r2SCAN+rVV10 predicts that FeHfTe [F-43m] has an atomic volume of 18.0 Å3/atom.

r2SCAN+rVV10 predicts that Cu<sub>2</sub>GeTe<sub>4</sub>Zn [I-4] has an atomic volume of 26.8 Å3/atom.

DFT (r2SCAN) gives BiO<sub>4</sub>Sc [C2/c] an atomic volume of 12.0 Å3/atom.

DFT (r2SCAN) predicts that Pd<sub>5</sub>Se<sub>6</sub>Tl<sub>2</sub> [P-3m1] has an atomic volume of 21.5 Å3/atom.

DFT (r2SCAN) gives LiBaF3 [Pm-3m] an atomic volume of 12.6 Å3/atom.

DFT (r2SCAN) gives F<sub>7</sub>GeKSr [C2] an atomic volume of 15.5 Å3/atom.

DFT (r2SCAN) predicts that IrSn<sub>2</sub>Sr [Cmcm] has an atomic volume of 24.4 Å3/atom.

r2SCAN+rVV10 predicts that BaH<sub>2</sub>Rh [Cmcm] has an atomic volume of 16.6 Å3/atom.

DFT (r2SCAN) gives BeFeNiSi [F-43m] an atomic volume of 9.7 Å3/atom.

r2SCAN+rVV10 gives BiLiSb<sub>2</sub> [P4/mmm] an atomic volume of 26.4 Å3/atom.

r2SCAN+rVV10 predicts that Co<sub>2</sub>KSe<sub>2</sub> [I4/mmm] has an atomic volume of 20.4 Å3/atom.

DFT (r2SCAN) gives SrMn2Sb2 [P-3m1] an atomic volume of 28.3 Å3/atom.

optB88-vdW predicts that TlNbTe2 [P-6m2] has an atomic volume of 30.6 Å3/atom.

DFT (r2SCAN) predicts that CsHS [P4mm] has an atomic volume of 26.8 Å3/atom.

r2SCAN+rVV10 gives Ba<sub>2</sub>BrLa<sub>2</sub>N<sub>3</sub> [R-3m] an atomic volume of 22.8 Å3/atom.

DFT (r2SCAN) gives LiAu5 [P-62m] an atomic volume of 16.9 Å3/atom.